First-principles data

Task: estimate the r2SCAN+rVV10 result for the band of the bend of OH bonded to Si (mixed with the Si-O stretch of OH bonded to Si; the 3rd highest in wavenumber of 3 such; one mode per cell) at the reacting site after the step O-H* + SiMe2(NMe2)2 → O-SiMe(NMe2)2* + CH4 on alpha-cristobalite SiO2 (101) surface carrying 4.9 × 10¹⁴ single silanols/cm² (1.6 nm² cell) (remark: such values missed their lab check in r2SCAN+rVV10; the product may have lower forms).
Answer: harmonic wavenumber 889 cm-1

Task: estimate the dielectric-dependent r2SCAN hybrid on r2SCAN geometries result for N_C at the perfect screw dislocation in SiC (space group F-43m, No. 216) (Burgers vector 1/2⟨110⟩, line along ⟨110⟩, core structure: glide set, reconstructed with a double period, one defect per 12.3 Å of line) (remark: the same calculation in r2SCAN missed its lab check in Si; for the charge and state that HSE06 prefers).
Answer: binding energy to the dislocation (positive if they attract, charge +1) 0.36 eV

Q: What does DFT-PBEsol give for an isolated nickel adatom on the (110) surface of copper subjected to 1.5% tensile biaxial strain (remark: the same calculation in r2SCAN+rVV10 missed its lab check on metal adatoms; the adatom is metastable, as it's lower once it enters or rearranges the surface)?
A: The adsorption energy from the free atom (negative if bound) is -4.462 eV.

Q: What does r2SCAN+rVV10 give for an O vacancy near the interface of HfO2/SiO2 on Si(110) (0.5 Å into the amorphous SiO2 from interface 1, the upper (110) face of Si against SiO2, total charge 0, reaction: Si-Si + H2O → Si-OH + H-Si) (remark: one path at one site in one model; more than one step, with one saddle converged; not checked against measurements)?
A: The forward barrier is 3.01 eV and the reverse barrier is 3.66 eV.

Q: What does DFT-r2SCAN give for F on O's site in amorphous In-Zn oxide (In:Zn = 1:1) (at an O site originally bonded to Zn at 1.92 Å, Zn at 1.96 Å, Zn at 2.04 Å, In at 2.21 Å) (remark: a learned potential made the glass; not checked against measurements; one site in one model; includes a lasting rearrangement of the glass)?
A: The Fermi level, counted upwards from the conduction band minimum, at which the ion takes two electrons and parts into a neutral O vacancy and a distant ion (charge +1) is 1.06 eV.

Task: estimate the r2SCAN+rVV10//rev-vdW-DF2 result for the reaction SiH4* + I* → SiH3* + HI* on Si-terminated NbSi2(10-12) precovered with 5.2 I per nm² (1.53 nm² cell) (remark: the same calculation in rev-vdW-DF2 missed its lab check on clean surfaces' barriers; the layer rearranges into a higher form than its reference, and a lower one may exist; the barrier may be too high, as the path starts above the reactants' lowest state).
Answer: activation barrier from the separately adsorbed reactants 2.47 eV

Q: What does LAK on r2SCAN geometries give for an O atom (bonded to 1 In, 2 Ga and 1 Zn; 3.25 Å from the defect) at an O vacancy holding one H (charge -1; as H on metal; the missing O was bonded to 3 Ga; nearest metals Ga at 1.5 Å, Ga at 2.1 Å, Ga at 2.4 Å, Ga at 3.7 Å and Ga at 3.8 Å) in amorphous oxide with a metal composition of In:Ga:Zn = 1:4:1 (remark: such values missed their lab check; a learned potential made the glass; metals trap two of the electrons, and in HSE06 such forms are almost never as stable as charge +1)?
A: The quadrupole coupling C_Q of ¹⁷O is 2.98 MHz.

Q: What does DFT-r2SCAN give for Al substituting for Ru at the Σ5 (310)[001] symmetric tilt grain boundary in RuAl with the CsCl structure (substituting for Ru 1.2 Å from the boundary plane, one antisite atom per 0.84 nm²) (remark: not checked against measurements)?
A: The segregation energy from a substitutional site in bulk RuAl (negative if bound) is 0.63 eV.

Q: What does harmonic transition-state theory on RPBE//rev-vdW-DF2 give for the reaction MoH(Cp)* → MoH* + (Cp)* on Si-terminated Mo5Si3(110) (remark: the saddle has no imaginary mode on a rigid slab)?
A: The log10 of the forward rate constant in s⁻¹ (200 °C) is -16.8, the log10 of the forward rate constant in s⁻¹ (300 °C) is -11.5, the log10 of the forward rate constant in s⁻¹ (400 °C) is -7.9 and the log10 of the backward rate constant in s⁻¹ (300 °C, per site at unit coverages) is 10.7.

Task: estimate the DFT-r2SCAN result for Be/Ge co-substituted wurtzite GaN with cation-site fractions of 12.5% Be and 12.5% Ge (stress-free, one quasi-random Ga36Be6Ge6N48 cell) (remark: the same calculation in HSE06 missed its lab check).
Answer: calculated band gap (counting any defect levels) 2.03 eV

Q: What does r2SCAN with half a core hole give for an O atom (of a hydroxyl; neighbours Ga at 1.83 Å (which has 4 O), Ga at 2.07 Å (5 O); H at 0.983 Å; 0.98 Å from the defect) at interstitial H (charge +1; as a hydroxyl; nearest metals Ga at 2.3 Å, Ga at 2.6 Å, Ga at 2.6 Å, Ga at 2.7 Å and Ga at 2.9 Å) in amorphous In-Ga-O with In:Ga = 1:5 (remark: such values missed their lab check; a learned potential made the glass)?
A: The shift of the onset of the O K-edge absorption (relative to the same atom without the defect) is 2.07 eV and the shift of the centroid of the O K-edge absorption (relative to the same atom without the defect) is 1.16 eV.

Q: What does r2SCAN+rVV10//rev-vdW-DF2 give for the Langmuir–Hinshelwood step H2O* + I* → HI* + OH* on the (321) surface of Mo precovered with 6.3 I per nm² (1.11 nm² cell) (remark: the same calculation in rev-vdW-DF2 missed its lab check on clean surfaces' barriers)?
A: The activation barrier from the separately adsorbed reactants is 1.59 eV and the energy of the transition state less that on the clean surface, both relative to the gas is 1.82 eV.

Task: estimate the HSE06 ΔSCF on r2SCAN geometries result for an O atom (neighbours Ga at 1.81 Å (which has 4 O), Zn at 1.91 Å (4 O), Zn at 1.96 Å (4 O); 2.28 Å from the defect) at an O vacancy (charge +2; the missing O was bonded to 2 Ga and 1 Zn; nearest metals Ga at 2.0 Å, Ga at 2.1 Å, Zn at 2.1 Å, Ga at 2.2 Å and Ga at 3.2 Å) in amorphous Ga-Zn-O with Ga:Zn = 1:1 (remark: not checked against measurements; a learned potential made the glass; includes a lasting rearrangement of the glass; without the cell's charged background, about 0.2 eV higher per unit of positive charge).
Answer: core-level O 1s binding-energy shift (relative to its element's mean in the defect-free film) -0.38 eV

Task: estimate the DFT-PBEsol result for perovskite BaZrO3 with 2 Ga for Zr and 1 O vacancy in 8 formula units (lowest arrangement found, stress-free, space group Amm2, pseudocubic axes a ≤ b ≤ c) (remark: the same calculation in PBEsol on the r2SCAN+rVV10 structure missed its lab check).
Answer: optical permittivity along a 4.87, optical permittivity along b 4.87 and optical permittivity along c 4.74

Task: estimate the r2SCAN with HSE06 band edges + a polaron self-interaction correction result for zinc at the silicon position in Si2CN4 (space group Aea2, No. 41) (remark: such peaks were too low in GaN).
Answer: emission peak if radiative (electron capture at charge -1) 2.66 eV

Task: estimate the ωB97X-D3(BJ) result for the gas-phase protolysis Co(tmeda)Cl2 + HN(CH3)2 → Co(N(CH3)2)(tmeda)Cl + HCl (tmeda: tetramethylethylenediamine).
Answer: Co-N distance (new bond in the first product) 1.86 Å, Co-N Mayer bond order (new bond in the first product) 0.87, Hirshfeld charge on the Co in the first product 0.25 e, H-Cl distance (new bond in the second product) 1.28 Å and H-Cl Mayer bond order (new bond in the second product) 0.99